First-principles data

transition-state theory on ωB97M-V//r2SCAN+rVV10 gives the reaction O-H* + InMe3 → O-InMe2* + CH4 (first ligand exchange) on α-quartz SiO2(0001) with 9.7 geminal silanols per nm² (1.44 nm² cell) (remark: r2SCAN+rVV10 missed its lab check on barriers) a log10 of the rate of crossing the barrier in s⁻¹ (from the gas at 1 Torr, per free site, 100 °C) of 1.1, a log10 of the rate of crossing the barrier in s⁻¹ (from the gas at 1 Torr, per free site, 200 °C) of 0.9, a log10 of the rate of crossing the barrier in s⁻¹ (from the gas at 1 Torr, per free site, 300 °C) of 0.8, a log10 of the rate of crossing the barrier in s⁻¹ (from the gas at 1 Torr, per free site, 400 °C) of 0.7, a log10 of the rate constant of crossing the barrier in s⁻¹ (from the adsorbed state, 100 °C) of 4.2 and a log10 of the rate constant of crossing the barrier in s⁻¹ (from the adsorbed state, 200 °C) of 5.9.

transition-state theory on RPBE//r2SCAN+rVV10 predicts that the etch step H2O2(g) → H2O (near the surface, with no covalent bond to it) + O (on the site's own Si and its neighbour H), with the surface's Si-H (the named bond) parted (the first reaction of H2O2 near the Si-H end group's bond of (*Si)(*SiH)2SiH) on Si(110) with a monolayer of H (one on each outermost Si atom) (simulation cell of 1.25 nm²) (remark: r2SCAN+rVV10 missed its lab check on barriers; another bond may react more easily) has a log10 of the rate of crossing the barrier in s⁻¹ (from the gas at 1 Torr, per free site, 25 °C) of -11.4, a log10 of the rate of crossing the barrier in s⁻¹ (from the gas at 1 Torr, per free site, 250 °C) of -5.1 and a log10 of the rate of crossing the barrier in s⁻¹ (from the gas at 1 Torr, per free site, 600 °C) of -1.5.

transition-state theory on HSE06-D3(BJ)//r2SCAN+rVV10 gives the reaction Si2H6(g) → SiH3* + SiH3* (dissociative adsorption; the two halves go to the two atoms of one dimer) at whichever two nearby dimer atoms give the lowest path (bare Ge and bare Ge) on clean germanium (001) 2×1 surface under an equibiaxial in-plane strain of −3.0% (A = 2.41 nm² per surface cell) (remark: r2SCAN+rVV10 missed its lab check on barriers; a lower path may exist) a log10 of the rate of crossing the barrier in s⁻¹ (from the gas at 1 Torr, per free site, 300 °C) of -1.2, a log10 of the rate of crossing the barrier in s⁻¹ (from the gas at 1 Torr, per free site, 400 °C) of -0.7, a log10 of the rate of crossing the barrier in s⁻¹ (from the gas at 1 Torr, per free site, 500 °C) of -0.3, a log10 of the rate constant of crossing the barrier in s⁻¹ (from the adsorbed state, 300 °C) of 3.3, a log10 of the rate constant of crossing the barrier in s⁻¹ (from the adsorbed state, 400 °C) of 4.6 and a log10 of the rate constant of crossing the barrier in s⁻¹ (from the adsorbed state, 500 °C) of 5.6.